Crystal	Case	Theory	Remark	Result
zinc blende AsIn	F on the As site, neutral, off-site F, vacancy–interstitial-like, defect concentration 1×10²⁰ cm⁻³	r2SCAN + T-matrix and Boltzmann transport	this method missed its lab check; the host's gap nearly or wholly closes in this functional; rough, as a distortion around the defect is nearly unstable	reduction of the lattice thermal conductivity at 300 K 63 %; added thermal resistivity at 300 K 71 m K/kW
t-ZrO2 (space group P42/nmc) with 6.25% Ge placed in adjacent cation planes in turn, the planes perpendicular to b of the polar phase	variable-cell relaxation to zero stress, Zr30Ge2O64 supercell	DFT (PBEsol)	not checked against measurements	mean optical permittivity 5.53